According to MACE-MPA-0 (machine-learned potential), Sn₃Ge₁₂Pb (space group P3m1) has a lowest optical-branch frequency at the BZ center (negative for an imaginary mode) of 22.71 cm^-1.
According to PBEsol, Li₂RhGa (space group F4̄3m) (+2.4% (001) biaxial strain, out-of-plane dimension fixed) has a lowest optical-branch frequency at the BZ center (negative for an imaginary mode) of 159.3 cm^-1.
At the PBEsol level, CoNiInSb (space group Pmma) shows a lowest optical-branch frequency at the BZ center (negative for an imaginary mode) of 64.30 cm^-1.
According to SevenNet-l3i5 (machine-learned potential), BaAl₂V₂O₈ (space group P3̄) has a lowest optical-branch frequency at the BZ center (negative for an imaginary mode) of 73.82 cm^-1.